Task: estimate the PBE+SOC result for Sn3SiGe5C9 (space group P31m) (remark: doubtful: it includes the strain energy of another functional's geometry).
Answer: ΔH_mix relative to SnSi₂C₃ (P3m1) and SnGe₂C₃ (P3m1) -0.631 meV atom⁻¹